Calculated properties

* PH3 on α-cristobalite SiO2(101) with 4.9 Cl/nm², coverage 0.61 per nm², intact: r2SCAN+rVV10 in VASP (remark: not checked against measurements) adsorption energy (negative if bound) -0.23 eV
* non-crystalline In-Ga oxide of metal composition In:Ga = 1:2, O atom (bonded to 2 In and 1 Ga; to 3 In and 1 Ga without the defect; 3.96 Å from the defect) at an O vacancy holding one H (charge -1; as H on metal; the missing O was bonded to 3 In and 1 Ga; nearest metals Ga at 1.8 Å, In at 2.2 Å, In at 2.4 Å, In at 2.7 Å and Ga at 2.8 Å): r2SCAN meta-GGA (remark: such values missed their lab check; a learned potential made the glass; metals trap two of the electrons, and in HSE06 such forms are almost never as stable as charge +1; includes a lasting rearrangement of the glass) quadrupole coupling C_Q of ¹⁷O 5.51 MHz, field-gradient asymmetry η 0.39
* the reaction SiHCl3* → SiHCl2* + Cl* on Si-terminated C54-TiSi2(111) precovered with 13.2 F per nm², 1.36 nm² cell: harmonic transition-state theory on optB88-vdW//rev-vdW-DF2 (remark: the same calculation in rev-vdW-DF2 missed its lab check on clean surfaces' barriers; the surface itself rearranges; counts from the reactant's rearranged layer; the search may have missed a lower arrangement of the layer; may include a further rebuilding of the surface; the layer is metastable; may be too fast, as any rise to the separated fragments isn't counted; further bonds break past the saddle) log10 of the reaction probability per collision from the gas (300 °C, if the layer doesn't block it) -22.2
* single adsorbed Al atom on Al(111) surface-alloyed with Mg to 25% of the top layer: transition-state theory on PBEsol with r2SCAN+rVV10's prefactor (remark: not checked against measurements; the added element's arrangement is assumed) rate per path of hopping in the easiest direction (25 °C) 130 s⁻¹, rate per path of hopping in the easiest direction (100 °C) 20000 s⁻¹, rate per path of hopping in the easiest direction (250 °C) 6.3e+06 s⁻¹, rate per path of hopping in the easiest direction (400 °C) 1.5e+08 s⁻¹
* nitrogen on the oxygen site near the Al2O3/GaN(0001) interface, 4.7 Å into the amorphous Al2O3 from interface 1, the Ga face, (0001), of GaN against Al2O3, at a site bonded to 3 Al: TASK (remark: one site in one model; the same calculation in HSE06 missed its lab check) transition level above valence band of GaN (0/-1) 0.47 eV
* Si0.5Ge0.5(100) p(2×2) buckled-dimer surface with 9.8 H atoms nm⁻² adsorbed on the initially clean surface, 1.23 nm² cell: HSE06//r2SCAN+rVV10 (remark: a rebuilt layer, which a real surface needn't reach; one random arrangement of the alloy; r2SCAN+rVV10 missed its lab check on level shifts) highest occupied level of the slab's upper half (relative to vacuum) -5.27 eV, lowest unoccupied level of the slab's upper half (relative to vacuum) -3.35 eV
* the product complex of the gas-phase ligand exchange PtH(CH3)2Cp + AlH3 → PtH2(CH3)Cp + AlH2(CH3), singlet: PW6B95-D3(BJ)//ωB97X-D3(BJ) (remark: not checked against measurements) enthalpy at 298 K relative to the separated reactants -116.1 kJ/mol
* bare (001)-oriented monoclinic ZrO2 surface, ordered monolayer of the carboxylic acid C19H38O2 (R-COOH → RCOO* + H*, R = octadecyl, H* on a surface anion): r2SCAN+rVV10 on rev-vdW-DF2 geometries (remark: this kind of calculation missed its lab check; at one density or more, includes a rearrangement of the surface) packing density with the lowest energy per molecule (out of 2.48 and 3.73) 2.48 molecules/nm²
* non-crystalline In-Ga oxide of metal composition In:Ga = 3:1, O atom (bonded to 3 In and 1 Ga; 2.85 Å from the defect) at an O vacancy holding one H (charge +1; as H on metal; the missing O was bonded to 3 In; nearest metals In at 2.2 Å, In at 2.5 Å, In at 2.6 Å, In at 2.8 Å and Ga at 3.0 Å): r2SCAN meta-GGA (remark: such values missed their lab check; a learned potential made the glass) quadrupole coupling C_Q of ¹⁷O -1.79 MHz, field-gradient asymmetry η 0.37
* protonolysis reaction IrCl(CO)3(g) + H2O2(g) → Ir(OOH)(CO)3(g) + HCl(g): CCSD(T)//ωB97X-D3(BJ) (remark: the same calculation in ωB97M-V missed its lab check on transition metals' reaction enthalpies) reaction enthalpy at 298 K 67.3 kJ/mol
* ordered Hf0.5Zr0.5O2 (space group Pc, monoclinic), oxygen-site fluorine adjacent to oxygen-site nitrogen, polar orthorhombic phase, Hf and Zr in alternate (001) planes, charge +1, spin 1/2, on the O site with 1 Hf and 2 Zr at a mean 2.11 Å and the O site with 2 Hf and 1 Zr at a mean 2.11 Å, about C1 symmetry, nucleus: N with 2 Hf at 2.11 to 2.17 Å and 1 Zr at 2.22 Å, part of the defect and with the most spin: HSE06 hybrid DFT (remark: this charge is never the stable one) principal ¹⁴N hyperfine value (smallest in size) -17.3 MHz, principal ¹⁴N hyperfine value (middle in size) -18.2 MHz, principal ¹⁴N hyperfine value (largest in size) 93.7 MHz, core-polarization part of the isotropic ¹⁴N hyperfine coupling -37.8 MHz
* organosilicate glass (SiCOH) with one methyl group to three Si (modelled as Si30C10O55H30), reaction Si-O + H2S → Si-SH + H-O of one molecule with one Si-O bond, at one 1.63 Å bond picked for a low transition state, with the attacked Si bonded to 4 O, and the leaving O to 2 Si at an angle of 126° to the bond: rev-vdW-DF2 on r2SCAN+rVV10 geometries (remark: barely checked against measurements; the glass is a bond-switching model; probably about 0.2 eV too low, to judge by coupled cluster on molecules) transition-state energy (relative to the free gas and the empty glass) 1.19 eV, activation barrier (from the molecule's lowest state beside the bond) 1.66 eV